Calculated properties

Calculations on a neutral Hf vacancy in HfNbC2 (Pmmn) (32-atom cell, from the pure elements) with optB88-vdW (remark: doubtful: it includes the strain energy of another functional's geometry) yield a defect formation enthalpy ΔH_f of 6.7 eV.
With rVV10, we obtain for the neutral oxygen interstitial (O_{i}) in ScGe2SbTe5 (P3m1, No. 156) (supercell size: 36 atoms, reference: pure elements) a defect formation enthalpy ΔH_f of -2.1 eV.